transition-state theory on optB88-vdW//r2SCAN+rVV10 gives the reaction HfCp(NMe2)3 → C11H22HfN3* + H* (by C-H scission, on the surface's metal atoms; HfCp(NMe2)3 = (cyclopentadienyl)tris(dimethylamido)hafnium) on bare TaN(100), cubic phase, distorted (1.54 nm² surface unit cell, gas-phase pressure of 10 Pa) (remark: r2SCAN+rVV10 missed its lab check on sticking probabilities; a structure isn't fully relaxed; includes a rearrangement of the surface; its electronic state is in doubt; the ideal slab's distortion is peculiar to this cell; with estimated vibrations) a Arrhenius activation energy of the reaction from the adsorbed state (250 °C) of 1.02 eV and a log10 of the rate constant of the reaction from the adsorbed state in s⁻¹ (250 °C) of 3.5.
transition-state theory on r2SCAN+rVV10 predicts that the reaction SiMe3(NMe2) → C5H14NSi* + H* (by C-H scission; SiMe3(NMe2) = (dimethylamino)trimethylsilane) on clean Ta(110) (1.23 nm² surface unit cell, gas-phase pressure of 10 Pa) (remark: this method missed its lab check on sticking probabilities) has a Arrhenius activation energy of the reaction from the adsorbed state (250 °C) of 0.21 eV, a log10 of the prefactor of the reaction from the adsorbed state in s⁻¹ (250 °C) of 11.5, a log10 of the rate constant of the reaction from the adsorbed state in s⁻¹ (250 °C) of 9.5, a log10 of the reverse rate constant in s⁻¹ (250 °C) of -6.9 and a log10 of the reaction probability per collision (250 °C) of 0.0.
transition-state theory on rev-vdW-DF2//r2SCAN+rVV10 predicts that the reaction [C4H10O3Si]H* + Hf(NMe2)4 → [C4H10O3Si]Hf(NMe2)3* + HNMe2 (Hf(NMe2)4 = tetrakis(dimethylamido)hafnium) at a full inhibitor layer of butyltrihydroxysilane (bound by Si(nBu)(OH)3 → SiC4H11O3* + ½ H2; 5.1 per nm²), less one molecule per cell, on clean Ru(0001) (1.57 nm² surface unit cell, gas-phase pressure of 10 Pa) (remark: not checked against measurements; the reference layer relaxed to a lower form; with estimated vibrations) has a Arrhenius activation energy of the reaction from the adsorbed state (250 °C) of 0.87 eV, a log10 of the rate constant of the reaction from the adsorbed state in s⁻¹ (250 °C) of 0.3 and a log10 of the reaction probability per collision (250 °C) of -14.8.
transition-state theory on rev-vdW-DF2//r2SCAN+rVV10 predicts that the reaction Mo(MeCp)(CO)2(NO) → O* + C8H7MoNO2* (Mo(MeCp)(CO)2(NO) = dicarbonyl(methylcyclopentadienyl)(nitrosyl)molybdenum) at a full inhibitor layer of aniline (bound by aniline → C6H6N* + ½ H2; 2.6 per nm²), less one molecule per cell, on clean Mo(110) (1.54 nm² surface unit cell, gas-phase pressure of 10 Pa) (remark: not checked against measurements; with estimated vibrations) has a Arrhenius activation energy of the reaction from the adsorbed state (250 °C) of 0.08 eV, a log10 of the rate constant of the reaction from the adsorbed state in s⁻¹ (250 °C) of 12.3, a log10 of the reverse rate constant in s⁻¹ (250 °C) of -19.4 and a log10 of the reaction probability per collision (250 °C) of 0.0.
transition-state theory on HSE06-D3(BJ)//r2SCAN+rVV10 gives the reaction O-H* + Hf(NEtMe)4 → O-Hf(NEtMe)3* + HNEtMe (Hf(NEtMe)4 = tetrakis(ethylmethylamido)hafnium) on amorphous InGaZnO4 surface with an OH density of 6.9 nm⁻² (2.33 nm² surface unit cell, gas-phase pressure of 10 Pa) (remark: r2SCAN+rVV10 missed its lab check on sticking probabilities; includes a rearrangement of the surface; one patch of a glass that a learned potential made; other bonds change too; the adsorbed molecule has a nearly broken bond; the slab has a lower form) a Arrhenius activation energy of the reaction from the adsorbed state (250 °C) of 0.04 eV and a log10 of the rate constant of the reaction from the adsorbed state in s⁻¹ (250 °C) of 12.4.
transition-state theory on HSE06-D3(BJ)//r2SCAN+rVV10 gives the reaction SiMe2(NMe2)2 → SiMe2(NMe2)* + NMe2* (SiMe2(NMe2)2 = bis(dimethylamino)dimethylsilane) on OH-covered wurtzite CoO(0001) (5.7 bridging OH/nm²) as a model for the native oxide on Co (1.40 nm² surface unit cell, gas-phase pressure of 10 Pa) (remark: r2SCAN+rVV10 missed its lab check on sticking probabilities; includes a rearrangement of the surface) a Arrhenius activation energy of the reaction from the adsorbed state (250 °C) of 0.78 eV, a log10 of the rate constant of the reaction from the adsorbed state in s⁻¹ (250 °C) of 7.3 and a log10 of the forward rate per site in s⁻¹, ignoring the reverse reaction (250 °C) of -2.1.
transition-state theory on r2SCAN+rVV10 predicts that the reaction [C4H9S]* + HfCpCl3 → Cl* + [C4H9S]Hf(C5H5)Cl2 (HfCpCl3 = trichloro(cyclopentadienyl)hafnium) at a full inhibitor layer of butanethiol (bound by BuSH → C4H9S* + ½ H2; 6.1 per nm²) on clean W(110) (1.48 nm² surface unit cell, gas-phase pressure of 10 Pa) (remark: not checked against measurements; an inhibitor lifts off the surface, over an unknown barrier; from a constrained structure, not a true saddle; includes a rearrangement of the surface; the top may be a constrained point on the way into the layer; with estimated vibrations) has a Arrhenius activation energy of the reaction from the adsorbed state (250 °C) of 2.99 eV, a log10 of the prefactor of the reaction from the adsorbed state in s⁻¹ (250 °C) of 12.2, a log10 of the rate constant of the reaction from the adsorbed state in s⁻¹ (250 °C) of -16.6 and a log10 of the reaction probability per collision (250 °C) of -32.4.
transition-state theory on r2SCAN+rVV10 predicts that the reaction Hf(MeCp)2Me2 → C14H19Hf* + H* (by C-H scission; Hf(MeCp)2Me2 = dimethylbis(methylcyclopentadienyl)hafnium) on clean C54-TiSi2(001) (1.57 nm² surface unit cell, gas-phase pressure of 10 Pa) (remark: this method missed its lab check on sticking probabilities; includes a rearrangement of the surface; the slab has a lower form) has a Arrhenius activation energy of the reaction from the adsorbed state (250 °C) of 0.77 eV, a log10 of the prefactor of the reaction from the adsorbed state in s⁻¹ (250 °C) of 11.6 and a log10 of the rate constant of the reaction from the adsorbed state in s⁻¹ (250 °C) of 4.2.
transition-state theory on ωB97M-V//r2SCAN+rVV10 predicts that the reaction O-[C3H9Si]* + HfCl4 → O-HfCl3* + [C3H9Si]Cl at a full inhibitor layer of (dimethylamino)trimethylsilane (bound by SiMe3(NMe2) + H* → SiC3H9* + C2H7N; 3.3 per nm²) on Si0.5Ge0.5(100) with OH on each dimer's Si and H on its Ge, on alternate sides of the row (1.22 nm² surface unit cell, gas-phase pressure of 10 Pa) (remark: not checked against measurements; a higher saddle may lie on the way; one random arrangement of the alloy; with estimated vibrations) has a Arrhenius activation energy of the reaction from the adsorbed state (250 °C) of 2.40 eV, a log10 of the rate constant of the reaction from the adsorbed state in s⁻¹ (250 °C) of -11.0, a log10 of the reverse rate constant in s⁻¹ (250 °C) of 7.8 and a log10 of the reaction probability per collision (250 °C) of -24.6.
transition-state theory on HSE06-D3(BJ)//r2SCAN+rVV10 predicts that the reaction O-H* + NiCp2 → O-Ni(C5H5)* + CpH (NiCp2 = bis(cyclopentadienyl)nickel) at a full inhibitor layer of (dimethylamino)trimethylsilane (bound by SiMe3(NMe2) + H* → SiC3H9* + C2H7N; 0.7 per nm²) on SiOCH, modeled as methylated amorphous SiO2 with 2.8 Si-CH3 and 1.4 OH per nm² (1.45 nm² surface unit cell, gas-phase pressure of 10 Pa) (remark: not checked against measurements; one patch of a glass that a learned potential made; the slab may have a lower form; with estimated vibrations) has a Arrhenius activation energy of the reaction from the adsorbed state (250 °C) of 1.69 eV, a log10 of the rate constant of the reaction from the adsorbed state in s⁻¹ (250 °C) of -4.5, a log10 of the reverse rate constant in s⁻¹ (250 °C) of 8.3 and a log10 of the reaction probability per collision (250 °C) of -15.4.
transition-state theory on rev-vdW-DF2//r2SCAN+rVV10 predicts that the reaction [C6H5N]H* + MoO2(acac)2 → [C6H5N]MoO2(acac)* + Hacac (MoO2(acac)2 = bis(acetylacetonato)dioxomolybdenum) at a full inhibitor layer of aniline (bound by aniline + OH* → C6H6N* + H2O; 4.5 per nm²) on amorphous Al2O3 surface with an OH density of 7.2 nm⁻² (1.11 nm² surface unit cell, gas-phase pressure of 10 Pa) (remark: not checked against measurements; crowded by its periodic images; from a constrained structure, not a true saddle; one patch of a glass that a learned potential made; the slab has a lower form; with estimated vibrations) has a Arrhenius activation energy of the reaction from the adsorbed state (250 °C) of 4.77 eV and a log10 of the rate constant of the reaction from the adsorbed state in s⁻¹ (250 °C) of -35.8.
transition-state theory on r2SCAN+rVV10 predicts that the reaction O-H* + Ru(tmm)(CO)3 → O-Ru(CO)3(tmm·H)* (Ru(tmm)(CO)3 = tricarbonyl(trimethylenemethane)ruthenium) at a full inhibitor layer of pyridine (bound by pyridine → C5H4N* + H*; 2.0 per nm²) on Mo native oxide, modeled as a-MoO3 with 4.1 OH/nm² (1.46 nm² surface unit cell, gas-phase pressure of 10 Pa) (remark: not checked against measurements; a structure isn't fully relaxed; from a constrained structure, not a true saddle; one patch of a glass that a learned potential made; with estimated vibrations) has a Arrhenius activation energy of the reaction from the adsorbed state (250 °C) of 0.95 eV, a log10 of the prefactor of the reaction from the adsorbed state in s⁻¹ (250 °C) of 13.2, a log10 of the rate constant of the reaction from the adsorbed state in s⁻¹ (250 °C) of 4.0 and a log10 of the forward rate per site in s⁻¹, ignoring the reverse reaction (250 °C) of -1.9.
transition-state theory on optB88-vdW//r2SCAN+rVV10 gives the reaction O-H* + HfCp(NMe2)3 → O-Hf(C5H5)(NMe2)2* + HNMe2 (HfCp(NMe2)3 = (cyclopentadienyl)tris(dimethylamido)hafnium) on hexagonal La2O3(0001) surface with a hydroxyl density of 10.0 OH/nm² (1.20 nm² surface unit cell, gas-phase pressure of 10 Pa) (remark: r2SCAN+rVV10 missed its lab check on sticking probabilities; includes a rearrangement of the surface; the slab has a lower form; the surface has many forms, and lower ones may exist) a Arrhenius activation energy of the reaction from the adsorbed state (250 °C) of 0.22 eV and a log10 of the rate constant of the reaction from the adsorbed state in s⁻¹ (250 °C) of 11.4.
transition-state theory on rev-vdW-DF2//r2SCAN+rVV10 predicts that the reaction Mo(PhEt)2 → Mo(PhEt)* + PhEt (Mo(PhEt)2 = bis(ethylbenzene)molybdenum) on OH/NH-covered β-Si3N4(0001), with 6.0 OH nm⁻² and 6.0 NH nm⁻² (1.50 nm² surface unit cell, gas-phase pressure of 10 Pa) (remark: this method missed its lab check on sticking probabilities; a higher saddle may lie on the way; a lower path may exist; an upper limit; the slab has a lower form; with estimated vibrations) has a Arrhenius activation energy of the reaction from the adsorbed state (250 °C) of 2.24 eV, a log10 of the rate constant of the reaction from the adsorbed state in s⁻¹ (250 °C) of -8.7 and a log10 of the reaction probability per collision (250 °C) of -20.5.
transition-state theory on r2SCAN+rVV10 predicts that the reaction MoH2(C5H5)* + H2 → MoH3* + CpH on hydroxylated monoclinic ZrO2(-111), with 4.5 bridging OH per nm², carrying the product of O-H* + MoCp2H2 → O-MoH2(C5H5)* + CpH (1.33 nm² surface unit cell, gas-phase pressure of 10 Pa) (remark: not checked against measurements; the saddle covers only part of the step) has a Arrhenius activation energy of the reaction from the adsorbed state (250 °C) of 0.50 eV, a log10 of the prefactor of the reaction from the adsorbed state in s⁻¹ (250 °C) of 10.4, a log10 of the rate constant of the reaction from the adsorbed state in s⁻¹ (250 °C) of 5.5, a log10 of the reverse rate constant in s⁻¹ (250 °C) of 10.6 and a log10 of the reaction probability per collision (250 °C) of -14.3.
transition-state theory on rev-vdW-DF2//r2SCAN+rVV10 gives the reaction RuCpEt(CO)2 → Ru(C5H5)(CO)2* + Et* (RuCpEt(CO)2 = dicarbonyl(cyclopentadienyl)(ethyl)ruthenium) at a full inhibitor layer of acetic acid (bound by AcOH → C2H3O2* + ½ H2; 5.6 per nm²) on clean TiN(100) surface (1.78 nm² surface unit cell, gas-phase pressure of 10 Pa) (remark: not checked against measurements; an unconfirmed saddle; with estimated vibrations) a Arrhenius activation energy of the reaction from the adsorbed state (250 °C) of 2.42 eV, a log10 of the rate constant of the reaction from the adsorbed state in s⁻¹ (250 °C) of -9.6 and a log10 of the forward rate per site in s⁻¹, ignoring the reverse reaction (250 °C) of -21.0.